Computed values

When HfWCN (space group P31m) is calculated with PET-OMAD-S (machine-learned potential), the G_VRH is 175.4 GPa, the Young's modulus (Voigt–Reuss–Hill average) is 436.3 GPa, the max. Γ phonon freq. (computed cell) is 716.0 cm⁻¹ and the formation energy referenced to the P-6m2 phases of HfWN₂ and HfWC₂ is -85.23 meV/atom.
When ordered Zr₀.₂₅Ti₀.₇₅SO (space group Cm) is calculated with PBEsol (remark: doubtful: the cell and its end members may not have kept one structure), the formation energy referenced to the Cm phases of ZrTi₃O₈ and ZrTi₃S₈ is 77.24 meV/atom.
We ran LDA on the Ni₃In₂Sb₂ (0 1 0) surface (space group Cm) (film 8.1 angstroms in thickness) (remark: doubtful: it includes the strain energy of another functional's geometry) and found that its surface energy σ is 1.22 J m⁻².
When the (11-20) surface of TiNb3C2N2 (space group P-6m2) (4.6 Å film) is calculated with PBE, the average DOS within approximately ±0.2 eV of the Fermi level is 0.824 states/eV per atom.
We ran PBEsol on TaZrTi₂Si₄ (space group Pm) and found that its average DOS within approximately ±0.4 eV of the Fermi level is 0.416 states/eV per atom.
We ran PBEsol on a neutral In self-interstitial in chalcopyrite copper indium diselenide (32-atom simulation cell) and found that its largest displacement of a host atom is 1.158 angstrom.
We ran PBEsol on an Al dopant on an Ir site in iridium dioxide (space group Pa-3) (12.5% Al doping) and found that its average DOS within approximately ±0.4 eV of the Fermi level is 0.557 states/eV per atom.
We ran PBEsol on WIrO₄ (space group P2₁/c) and found that its cell volume per atom is 11.1 Å^3/atom.
When a 2D sheet of TiSnSe₄ (space group P2/m) (number of layers: 1) is calculated with PBE, the electron work function is 5.64 eV.
When the ordered GaP₀.₅Sb₀.₅ (11-20) surface (space group P3m1) (film 4.1 angstroms in thickness) is calculated with PBE, the computed energy gap is 1.56 eV.
We ran PBE on a neutral O vacancy (2-fold site) in Ga₃PO₇ (space group R3m) (33-atom simulation cell, with respect to the elemental phases) and found that its formation enthalpy is 3.97 eV.
We ran MACE-MPA-0 (machine-learned potential) on Ta₃C₂N (space group R32) and found that its ΔE_f is -0.50 eV per atom.
When the (110) surface of SnSeS (space group Imma) (8.1 Å film) is calculated with PBE+D3(BJ), the conduction band minimum below the vacuum level is 5.16 eV.
In experiments on SiO2 (amorphous), the mean surface energy is 0.259 J/m² (296 K, surface in air, HF solution calorimetry). We ran SevenNet-0 (machine-learned potential) on the (110) surface of orthorhombic tridymite (SiO2) (space group C2221) (4.4 Å film) and found that its surface energy σ is 0.54 J m⁻².
We ran optB88-vdW on a Ga dopant on an As site in ordered Cu₂Sb₀.₅As₀.₅ (space group P4mm) (substitution level 1/4) and found that its average DOS within approximately ±0.4 eV of the Fermi level is 0.325 states/eV per atom.
We ran revTPSS on ordered Ge₀.₅Sn₀.₅O₂ (space group Cmmm) and found that its computed energy gap is 0.76 eV.